First-principles data

## interstitial N at the coincidence interface of Al-terminated θ-CuAl2(001) with two sheets of graphene, one solute per 1.08 nm² of interface, 3:20 surface-cell match, rotation angle 15°, graphene under 3.5% and -0.4% in-plane strain
RPBE+D4 results
remark: not checked against measurements; an idealized interface, with no sites tried inside the graphene
ground-state-site segregation energy from an interstitial site in bulk CuAl2 (negative if energetically favourable): 0.04 eV

## interstitial F at the metastable form of the coincidence interface of Al-terminated θ-CuAl2(001) with N-terminated WC-type TaN(0001), most favourable interstitial site, a single solute atom per 1.08 nm², 3:15 in-plane cell ratio, misoriented by 15°, TaN strained 0.1%/-3.7%
r2SCAN results
remark: not checked against measurements; an idealized interface, with no sites tried inside the TaN; the clean interface may be only metastable; a lower structure may exist
E_segr vs interstitial solute in bulk CuAl2 (<0 = bound): -0.91 eV

## interstitial C at the coincidence interface of Al-terminated θ-CuAl2(001) with TiN(001), interfacial solute density of one atom per 0.72 nm², 1:4 surface cells in coincidence at 0°, TiN side strained by 0.3% and 0.3%
r2SCAN results
remark: not checked against measurements; an idealized interface, with no sites tried inside the TiN
ground-state-site segregation energy from an interstitial site in bulk CuAl2 (negative if energetically favourable): 0.12 eV

## C in an interstitial site of the (112) symmetric tilt grain boundary about [1-10] in θ-CuAl2, ground-state interstitial site, Γ = 1/0.83 atoms/nm²
r2SCAN results
remark: not checked against measurements
E_segr vs interstitial solute in bulk CuAl2 (<0 = bound): -0.30 eV

## interstitial O at the coincidence interface of Al-terminated θ-CuAl2(001) with O-terminated α-quartz SiO2(0001), most favourable interstitial site, a single solute atom per 1.08 nm², 3:5 in-plane cell ratio, misoriented by 15°, SiO2 strained 3.5%/-0.4%
r2SCAN results
remark: not checked against measurements; an idealized interface, with no sites tried inside the SiO2; the partner has distorted
E_segr vs interstitial solute in bulk CuAl2 (<0 = bound): -1.08 eV